Formula & Symmetry & Functional & ΔHf [eV/atom] & expt. \\
\hline
orthorhombic IrO7V2 & #52 & r2SCAN+rVV10 & -1.98 & - \\
triclinic Al2CuO6Sb & #2 & r2SCAN+rVV10 & -2.31 & - \\
tetragonal yttrium sesquioxide & #132 & r²SCAN & -3.51 & Y2O3 (Ia-3): formation enthalpy = -1908.5 kJ/mol \\
orthorhombic zirconyl oxalate & #66 & r2SCAN+rVV10 & -2.10 & - \\